First-principles data

CuAuO2 [R-3m] / RPBE / mean density of states in a window of roughly ±0.2 eV centred on EF 0.484 states/eV per atom / mean magnitude of the group velocity on the Fermi surface 3.286 10⁵ m/s
IrPdNi2Si4 [Pm] / PBEsol / mean density of states in a window of roughly ±0.2 eV centred on EF 0.278 states/eV per atom